First-principles data

Task: estimate the r²SCAN result for orthorhombic Ac2Al3Si in Pmm2.
Answer: 400–700 nm absorption cross section per volume of a sphere in water in the small-particle limit 14 μm²/μm³ and 700–1350 nm absorption cross section per volume of a sphere in water in the small-particle limit 4.0 μm²/μm³

Task: estimate the r²SCAN result for orthorhombic Ti3MoPd2 in Cmmm.
Answer: 400–700 nm absorption cross section per volume of a sphere in water in the small-particle limit 12 μm²/μm³ and 700–1350 nm absorption cross section per volume of a sphere in water in the small-particle limit 4.5 μm²/μm³

Q: What does r²SCAN give for tetragonal MnFeCo2 in P4/mmm?
A: The 400–700 nm absorption cross section per volume of a sphere in water in the small-particle limit is 11 μm²/μm³ and the 700–1350 nm absorption cross section per volume of a sphere in water in the small-particle limit is 4.9 μm²/μm³.

Task: estimate the r²SCAN result for tetragonal CuAl4 in I4/m.
Answer: 400–700 nm absorption cross section per volume of a sphere in water in the small-particle limit 6.3 μm²/μm³ and 700–1350 nm absorption cross section per volume of a sphere in water in the small-particle limit 1.2 μm²/μm³

Task: estimate the r²SCAN result for Ca4Mg3Ga in P4/mmm.
Answer: 400–700 nm absorption cross section per volume of a sphere in water in the small-particle limit 33 μm²/μm³ and 700–1350 nm absorption cross section per volume of a sphere in water in the small-particle limit 6.8 μm²/μm³

Task: estimate the r²SCAN result for rhombohedral SrAg2Zn9 in R-3m.
Answer: 400–700 nm absorption cross section per volume of a sphere in water in the small-particle limit 10 μm²/μm³ and 700–1350 nm absorption cross section per volume of a sphere in water in the small-particle limit 3.4 μm²/μm³

Q: What does r2SCAN+rVV10 give for monoclinic Sb5Se5S2 in C2/m?
A: The 400–700 nm absorption cross section per volume of a sphere in water in the small-particle limit is 9.6 μm²/μm³ and the 700–1350 nm absorption cross section per volume of a sphere in water in the small-particle limit is 3.1 μm²/μm³.

Task: estimate the r²SCAN result for rhombohedral MgCuAu4Al2 in R-3m.
Answer: 400–700 nm absorption cross section per volume of a sphere in water in the small-particle limit 13 μm²/μm³ and 700–1350 nm absorption cross section per volume of a sphere in water in the small-particle limit 3.6 μm²/μm³

Q: What does r²SCAN give for Pd4Pt4Au in I4/mmm?
A: The 400–700 nm absorption cross section per volume of a sphere in water in the small-particle limit is 14 μm²/μm³ and the 700–1350 nm absorption cross section per volume of a sphere in water in the small-particle limit is 2.6 μm²/μm³.

Task: estimate the r²SCAN result for tetragonal RuPt5 in P4/mmm.
Answer: 400–700 nm absorption cross section per volume of a sphere in water in the small-particle limit 9.5 μm²/μm³ and 700–1350 nm absorption cross section per volume of a sphere in water in the small-particle limit 1.6 μm²/μm³

Task: estimate the r²SCAN result for orthorhombic Hf2AgZn3 in Fmmm.
Answer: 400–700 nm absorption cross section per volume of a sphere in water in the small-particle limit 17 μm²/μm³ and 700–1350 nm absorption cross section per volume of a sphere in water in the small-particle limit 5.7 μm²/μm³

Q: What does r²SCAN give for orthorhombic Ag4Au3Zn4 in Imm2?
A: The 400–700 nm absorption cross section per volume of a sphere in water in the small-particle limit is 20 μm²/μm³ and the 700–1350 nm absorption cross section per volume of a sphere in water in the small-particle limit is 2.5 μm²/μm³.

Task: estimate the r²SCAN result for monoclinic Sc3Rh7P4 in C2/m.
Answer: 400–700 nm absorption cross section per volume of a sphere in water in the small-particle limit 13 μm²/μm³ and 700–1350 nm absorption cross section per volume of a sphere in water in the small-particle limit 4.6 μm²/μm³

Q: What does r²SCAN give for La2Ir3ZnSb4 in P-4m2?
A: The 400–700 nm absorption cross section per volume of a sphere in water in the small-particle limit is 15 μm²/μm³ and the 700–1350 nm absorption cross section per volume of a sphere in water in the small-particle limit is 7.9 μm²/μm³.

Q: What does r²SCAN give for Mg2TiRh4In in P4/mmm?
A: The 400–700 nm absorption cross section per volume of a sphere in water in the small-particle limit is 13 μm²/μm³ and the 700–1350 nm absorption cross section per volume of a sphere in water in the small-particle limit is 5.2 μm²/μm³.

Task: estimate the r²SCAN result for tetragonal Sr2Pd3AuAl4 in P-4m2.
Answer: 400–700 nm absorption cross section per volume of a sphere in water in the small-particle limit 34 μm²/μm³ and 700–1350 nm absorption cross section per volume of a sphere in water in the small-particle limit 3.8 μm²/μm³